Simulation summary

HSE06 hybrid DFT predicts that extra O atom at an interstitial site near the amorphous La₂O₃/amorphous SiO₂ interface (d = 5.3 Å from interface 1 into a-La₂O₃, first shell: 3 La / 1 O (charge +2), 4 La (charge -2)) (remark: one site in one model; shallow levels aren't counted; includes a wider rearrangement of the stack; the defect moves or rebonds away from this site) has a stable charge with the Fermi level at the VBM of amorphous La2O3 of 2 e and a stable charge with the Fermi level at the CBM of amorphous La2O3 of -2 e.